Calculated properties

Q: What does v2-sregTM give for TaVTi₄Ga₂ (I4/mmm, No. 139) ((001) in-plane biaxial strain of -2%)?
A: The density of states within about 0.2 eV of the Fermi level is 1.133 states/eV per atom, the spin polarisation near the Fermi level is -4.63 % and the largest spin moment on one atom is 1.223 μB.

Task: estimate the DFT-r2SCAN result for Sc₂RhZn (P4/mmm, No. 123).
Answer: density of states within about 0.2 eV of the Fermi level 0.521 states/eV per atom

Q: What does DFT-r2SCAN give for C15 NaPt₂ (Fd-3m, No. 227) (remark: doubtful)?
A: The density of states within about 0.2 eV of the Fermi level is 0.378 states/eV per atom.

Task: estimate the DFT-PBEsol result for CrB-type vanadium monoboride (-1.6% uniaxial deformation along [010]).
Answer: density of states within about 0.2 eV of the Fermi level 0.293 states/eV per atom, mean Fermi velocity 3.995 10⁵ m/s, energy relative to the unstrained cell 4.778 meV/atom and uniaxial stress, positive in tension -10.94 GPa

Task: estimate the r2SCAN+rVV10 result for TiRu₅Si₄ (P4/mmm, No. 123).
Answer: density of states within about 0.2 eV of the Fermi level 0.221 states/eV per atom

Q: What does DFT-HSE06 give for Sn₃InO (Pm-3m, No. 221)?
A: The density of states within about 0.2 eV of the Fermi level is 0.377 states/eV per atom.

Q: What does PBEsol+SOC give for YRhCoP₂ (I-4m2, No. 119) (remark: not the ground state)?
A: The density of states within about 0.2 eV of the Fermi level is 0.553 states/eV per atom, the largest spin moment on one atom is 0.716 μB and the largest orbital moment on one atom, in size is 0.043 μB.

Task: estimate the DFT-r2SCAN result for Hf4RhIn (P4/mmm).
Answer: density of states within about 0.2 eV of the Fermi level 0.602 states/eV per atom